Computed values

crystal & symmetry & system & functional & result \\
\hline
(001)-oriented TiW$_2$Si$_6$ surface & C222 & - & r2SCAN & surface energy σ 2.1 J/m2 \\
dinickel germanide (Ni$_2$Ge) & P6$_3$/mmc & - & r2SCAN & net magnetization 0.0 μ_B/atom \\
β-Ga2O3 & C2/m & - & r2SCANh & net magnetization 0.0 μ_B/atom \\
CsKAg2Te2 & P-3m1 & temperature: 300, bands: hse06, carriers: holes, doping: 19 & r2SCAN's bands fitted to HSE06's (with spin-orbit coupling) & SOC-included HSE06 gap of the input bands 1.25 eV \\